| Formula | Space group | Theory | Magnetization M [μB/atom] |
|---|---|---|---|
| PbLaYO$_{2}$ | C2/m, no. 12 | r2SCAN+rVV10 | 0.00 |
| LiLa$_{2}$Ga | Fm-3m, no. 225 | r2SCAN meta-GGA | 0.00 |